Crystal; Space group; System; Theory; Remark; Result
gaseous ZrHF2; -; name: difluorohydridozirconium; ωB97M-V//ωB97X-D3(BJ); -; "ΔE_relax (cation, neutral geometry → cation geometry) -0.40 eV; negative-ion energy change on relaxing from the neutral's geometry -0.04 eV"
diamond cubic silicon; Fd-3m; substitutional Rh (RhSi), total magnetic moment 0 μB for q = +1 and 1 μB for q = 0; DD-r2SCAN; such values missed their lab check; "Franck–Condon shift dFC in charge state +1, from the geometry of charge state 0 0.17 eV; Huang–Rhys factor in charge state +1, starting from the geometry of charge state 0 9.8; effective mode energy in charge state +1, one-dimensional +1/0 configuration coordinate 17 meV; Franck–Condon shift dFC in charge state 0, from the geometry of charge state +1 0.16 eV; Huang–Rhys factor in charge state 0, starting from the geometry of charge state +1 9.7; effective mode energy in charge state 0, one-dimensional +1/0 configuration coordinate 17 meV"
polar orthorhombic (Pca21) Hf0.5Zr0.5O2 with Y on 6.25% of the cation sites and compensating vacancies on 1.56% of the O sites; -; (111) film at 0% biaxial strain, one quasi-random Hf15Zr15Y2O63 cell, lowest unconstrained path found for polarization reversal in 32 formula units; HSE06 on r2SCAN+rVV10 geometries; -; calculated bandgap energy (at the transition state) 5.3 eV
gas-phase silylation reaction RuF5 + SiH4 → Ru(SiH3)F4 + HF; -; -; ωB97M-V//ωB97X-D3(BJ); "not checked against measurements; spin-contaminated; a species has a lower, rearranged form; a species is a high-lying doublet, not what would really form"; "enthalpy change from reactants to products at 298 K -120.1 kJ/mol; ΔrG(100 °C, 1 bar) -127.7 kJ/mol; ΔrG(200 °C, 1 bar) -129.4 kJ/mol; ΔrG(300 °C, 1 bar) -131.3 kJ/mol; ΔrG(400 °C, 1 bar) -133.2 kJ/mol"
the rock-salt TiN(001) / CsCl-type RuAl(110) junction; -; listed from the bottom up, matched at 4:3 surface cells, strained by up to 2.9%, each crystal's close-packed rows turned from the last one's by 11°; r²SCAN; an idealized interface; "interlayer spacing (between the lower TiN and the upper RuAl) 2.37 Å; distance of closest approach between N atoms of TiN and Al atoms of the RuAl on top of it 2.39 angstrom; distance of closest approach between N atoms of TiN and Ru atoms of the RuAl on top of it 2.16 angstrom; distance of closest approach between Ti atoms of TiN and Al atoms of the RuAl on top of it 2.80 angstrom; distance of closest approach between Ti atoms of TiN and Ru atoms of the RuAl on top of it 2.26 angstrom"
the gas-phase dissociative electron attachment e⁻ + SnCl(OH) → SnCl + OH⁻; -; -; PBE0-D3(BJ)//ωB97X-D3(BJ); not checked against measurements; minimum energy thermochemically required for the reaction at 0 K 2.30 eV
the aqueous reaction H2O + Si(SiH3)(OSiH3)3 → SiH3(OH) + Si(OH)(SiH3)(OSiH3)2; -; undissociated molecules at 1 mol/L in pure water, no explicit solvent; LC-ωPBE-D3(BJ)/SMD//B3LYP-D4; checked against only a few measurements; Gibbs free energy of reaction at 25 °C 11.7 kJ/mol
wurtzite GaN with Sc on 45.8% of the cation sites; -; stress-free, one quasi-random Ga26Sc22N48 cell; r2SCAN+rVV10; -; "ECN of Ga 4.0; mean interatomic distance from Ga to its bonded neighbors 1.967 angstrom; ECN of Sc 4.0; mean interatomic distance from Sc to its bonded neighbors 2.080 angstrom; ECN of N 3.9; mean interatomic distance from N to its bonded neighbors 2.011 angstrom"
ZB gallium arsenide; -; pair made of N substituting for As and the H interstitial (N_As–H_i), charge +1, atom: N with 1 H at 1.03 Å and 3 Ga at 2.07 Å, part of the defect; HSE06 ΔSCF on r2SCAN geometries; "such values missed their lab check; one k-point can split like atoms by about 0.3 eV"; N 1s BE shift referenced to the nitrogen-on-arsenic defect with charge 0 0.80 eV
clean α-Al2O3(0001) surface with an adsorbed Pt_3 cluster; -; before reaction with the surface; r2SCAN+rVV10; "this method missed its lab check; the flat form isn't level"; energy of the heaped or upright form less the flat-lying form 0.42 eV
(In, F) co-doped anatase TiO2 (1 In_Ti + 1 F_O in 8 f.u.); -; lowest arrangement found, stress-free, space group Cmm2, the ideal anatase cell's axes a ≤ b; r2SCAN+rVV10; this method missed its lab check; "soft-mode frequency (E ∥ a) 256 cm⁻¹; b-axis soft-mode frequency 117 cm⁻¹; frequency of the soft mode polarized along c 350 cm⁻¹; a-axis soft-mode contribution normalized to the a-axis ionic dielectric constant 0.34; fraction of the b-axis ionic permittivity due to the soft mode 0.28; fraction of the c-axis ionic permittivity due to the soft mode 0.56"
dissociation of gaseous TaCl4(NC4H8) into TaCl4 and NC4H8; -; ligand: pyrrolidino; r2SCAN-D4//ωB97X-D3(BJ); not checked against measurements; energy required to break the bond at T = 0 K 3.23 eV
cubic rocksalt (B1) GaN with magnesium and silicon substituting 12.5% and 12.5% of the cations, respectively; -; relaxed lattice parameters and positions (zero stress), one Ga36Mg6Si6N48 SQS, no configurational averaging; r2SCAN+rVV10; -; "ECN of N 5.6; mean interatomic distance from N to its bonded neighbors 2.072 angstrom"
clean W(110); -; "reaction Hf(NMe2)4 → C8H23HfN4* + H* (by C-H scission; Hf(NMe2)4 = tetrakis(dimethylamido)hafnium) at a full inhibitor layer of hexanethiol (bound by HexSH → C6H13S* + ½ H2; 6.1 per nm²), less one molecule per cell,, 1.48 nm² supercell"; rev-vdW-DF2//r2SCAN+rVV10; "not checked against measurements; from a constrained structure, not a true saddle; the inhibitors move aside, over an unknown barrier; the reference layer relaxed to a lower form"; "ΔE‡ relative to the separated reactants 5.62 eV; surface reaction barrier starting from the adsorbed state 6.30 eV; ETS(inhibited) − ETS(uninhibited), each at its best site 8.66 eV"
3C-silicon carbide; -; K substituting for C (KC), charge state +3, free-carrier scattering neglected, defect concentration 1 × 10²⁰ cm⁻³, T = 300 K, RTA; PBEsol (partly with r2SCAN force constants) + T-matrix and Boltzmann transport; "the same calculation in r2SCAN missed its lab check on dopants that give free carriers; the defect's scattering is probably a little low; may not be converged in the phonon mesh; from a small supercell, whose images affect the defect strongly"; "frequency below which phonons carry 50% of the heat 3.4 THz; phonon MFP at 50% thermal conductivity accumulation 480 nm"
α-quartz GeO2; P3121; B on Ge's site, charge 0, spin 1/2, about C1 symmetry, nucleus: B with 3 O at 1.37 to 1.38 Å, part of the defect, 2.53 Å from the atom with the most spin; DD-PBE0 on HSE06 geometries; -; "isotropic ¹¹B hyperfine coupling constant -0.15 MHz; dipolar hyperfine coupling T of ¹¹B (A∥ = a_iso + 2T) 1.29 MHz; ¹¹B nuclear quadrupole coupling eQV_zz/h 3.44 MHz; spin density integrated over the atom's Voronoi cell -0.002 electrons"